| Crystal | Symmetry | System | Functional | Remark | Nearest-neighbor Co–B distance (4 B atoms) [angstrom] | Co–B bond-stretching force constant (4 nearest B neighbours) [eV/Å²] | Nearest-neighbor Co–P distance (6 P atoms) [angstrom] | Co–P bond-stretching force constant (6 nearest P neighbours) [eV/Å²] |
|---|---|---|---|---|---|---|---|---|
| zinc-blende BP | F-43m | interstitial Co, charge +1, 2 unpaired electrons | HSE06 | from a small supercell, whose images affect the defect strongly | 2.04 | 5.7 | 2.34 | 5.4 |